When the reaction Rh(C2H4)2(Cp)* → Rh(cyclo[CCHCHCHCH])(C2H4)2* + H* on Rh(211) precovered with 7.9 O per nm² (surface cell area 1.78 nm²) is calculated with r2SCAN+rVV10//rev-vdW-DF2 (remark: the same calculation in rev-vdW-DF2 missed its lab check on clean surfaces' barriers; the layer rearranges into a higher form than its reference, and a lower one may exist; an adsorbate's ring lies on the surface, and has nearly left its metal; an adsorbed state may be short-lived; the barrier may be too high, as the path starts above the reactants' lowest state; the slab's lower magnetic state isn't used), the activation barrier relative to the adsorbed reactant is 0.83 eV. When the reaction (CH3)2NNH2* → CH3N(CH2)NH2* + H* on Ir(111) precovered with 1.9 (MeCp) per nm² (1.61 nm² cell) is calculated with RPBE//rev-vdW-DF2, the activation barrier relative to the adsorbed reactant is 1.11 eV. We ran r2SCAN+rVV10//rev-vdW-DF2 on the elementary step N2H4* → NH2NH* + H* on (CH3)3CN-covered Mo(110) with 2.9 preadsorbed (CH3)3CN per nm² (surface cell area 1.75 nm²) (remark: the same calculation in rev-vdW-DF2 missed its lab check on clean surfaces' barriers) and found that its activation barrier relative to the adsorbed reactant is 0.54 eV and its reverse activation barrier from the separately adsorbed products is 2.18 eV. We ran rev-vdW-DF2 on the reaction O2* → 2 O* on Ru(0001) precovered with 3.1 Me-amd per nm² (1.59 nm² cell, Me-amd: N,N'-dimethylacetamidinate) (remark: this method missed its lab check on clean surfaces' barriers) and found that its activation barrier relative to the adsorbed reactant is 0.05 eV and its reverse activation barrier from the separately adsorbed products is 3.51 eV. When the reaction Cu(hfac)(cod)* → Cu(hfac)* + cod* on Al-terminated θ-CuAl2(001) precovered with 13.7 H per nm² (1.83 nm² cell, cod: 1,5-cyclooctadiene, hfac: hexafluoroacetylacetonate) is calculated with rev-vdW-DF2 (remark: this method missed its lab check on clean surfaces' barriers; the surface itself rearranges; the layer rearranges into a higher form than its reference, and a lower one may exist; an adsorbed state may be short-lived; it may split as it lands; the barrier may be too high, as the path starts above the reactants' lowest state; may include a further rebuilding of the surface; the path may rise further; only an estimate, as no saddle converged; further bonds break past the saddle), the activation barrier relative to the adsorbed reactant is 1.07 eV.